First-principles data

Crystal	Symmetry	System	Functional	Remark	Result
TiMoAl4	Amm2	-	PET-OMAD-S (machine-learned potential)	-	bulk modulus 120 GPa
Be4TiV	F-43m	+2.4% biaxial strain in the (110) plane	DFT-PBEsol	-	volume 10.7 Å³ per atom
AlCu	Pm-3m	-	PBE+D3	-	density of states within about 0.2 eV of the Fermi level 0.318 states/eV per atom; mean Fermi velocity 9.126 10⁵ m/s
Hf3ZrO8	P-42m	-	PBE0@PBE	-	calculated band gap 7.12 eV
rutile-type tantalum dioxide	-	-	DFT-PBE	-	energy of formation -2.59 eV per atom
Ge2SiN4	I-42d	-	DFT-PBEsol	-	calculated smallest direct gap 2.665 eV
Sr2ZrSnO6	I4/m	+1.5% biaxial strain in the (100) plane	rigid-ion Morse (force field)	-	volume 14.0 Å³ per atom
In3Ga5Se8	-	nanosheet, +2% biaxial strain in its plane	HSE06@PBE	-	calculated smallest direct gap 2.352 eV
WMo3O12	Pm	+5.4% shear strain between [100] and [001]	rev-vdW-DF2	-	hole mass (harmonic mean over directions) 1.810 m_e; energy relative to the unstrained cell 4.488 meV/atom; shear stress 2.075 GPa
hafnium diselenide	P2_1/c	-	SevenNet-0 (machine-learned potential)	-	bulk modulus 58 GPa
B2 TiRu	Pm-3m	at 1.5 GPa	DFT (LDA)	-	density of states within about 0.2 eV of the Fermi level 0.259 states/eV per atom; mean Fermi velocity 7.570 10⁵ m/s
BaCaHfTiO6	I-4	-4.5% biaxial strain in the (001) plane	PW91	doubtful: it includes the strain energy of another functional's geometry	energy relative to the unstrained cell 100.0 meV/atom
AlIn2GaO6	P-6m2	-	DFT-PBE	-	volume 11.6 Å³ per atom
ScTaVCo	P4mm	on the lattice of ScTaMnCo	DFT-r2SCAN	-	net moment 0.72 μB per atom
Mo2Ru3	P-3m1	at 10 GPa	SevenNet-0 (machine-learned potential)	-	volume 14.3 Å³ per atom
dicopper tin trisulfide	Cm	+2% uniaxial strain along [100]	DFT-r2SCAN	-	calculated band gap 0.00 eV
K5RbS6	Amm2	-1.5% biaxial strain in the (100) plane	r2SCAN+D4	-	volume 30.3 Å³ per atom
ZrNb4VN6	P3m1	-	DFT-PBEsol	-	density of states within about 0.4 eV of the Fermi level 0.531 states/eV per atom
MgNiO2	R-3m	+2.4% biaxial strain in the (0001) plane	rigid-ion Morse (force field)	-	energy relative to the unstrained cell 11.56 meV/atom; mean in-plane stress, positive in tension 7.931 GPa
LaTi2BiO6	Cm	-	DFT-r2SCAN	doubtful: it includes the strain energy of another functional's geometry	energy of formation -2.88 eV per atom
InBiPBr	-	nanosheet, +4% biaxial strain in its plane	DFT-PBEsol	without LO-TO splitting	top optical phonon 241 cm⁻¹
GeSi2C2	R3m	at 1 GPa	DFT (LDA)	-	density of states within about 0.2 eV of the Fermi level 0.205 states/eV per atom
SnGe3Si2N8	Pm	+2.4% uniaxial strain along [100]	mBJ	-	mean electron mass 0.37 electron masses
MgZnO2	P3m1	P3m1 order with 33% unlike pairs	r2SCAN+D3(BJ)	doubtful: it includes the strain energy of another functional's geometry	energy of formation -2.27 eV per atom
Ta3NbNi8	P3m1	-	LAK	-	density of states within about 0.4 eV of the Fermi level 1.208 states/eV per atom
InGaO3	R32	-	DFT (LDA)	-	mean electron mass 0.18 electron masses
Fe2CoPt	Pmmm	-	DFT-PBEsol	-	density of states at the Fermi level 1.032 states/eV per atom; mean Fermi velocity 3.089 10⁵ m/s; spin polarisation near the Fermi level -54.59 %; largest spin moment on one atom 2.634 μB
ZrHfO4	P4/mmm	-	DFT-PBEsol	-	volume 10.8 Å³ per atom
Y3InN4	R-3m	+1.2% biaxial strain in the (0001) plane	DFT-PBE	-	lattice constant a 3.499 Å; lattice constant c 32.94 Å; density 6.241 g/cm³; mean distance to the nearest neighbour 2.435 Å; shortest distance from Y to its first shell of neighbours 2.416 Å; longest distance from Y to its first shell of neighbours 2.468 Å
MgFeTe2	P-4m2	-	DFT-r2SCAN	not the ground state	net moment 1.00 μB per atom
In4O4SeS	P-6m2	-1% biaxial strain in the (0001) plane	DFT-r2SCAN	-	volume 15.2 Å³ per atom
IrCo2NiSi4	Pm	-	DFT-r2SCAN	-	volume 12.3 Å³ per atom